First-principles data

DFT-r2SCAN predicts that AgNO3 (space group R-3c, rhombohedral) has a frequency of the highest optical mode at Γ in the computed cell of 1344 cm^-1.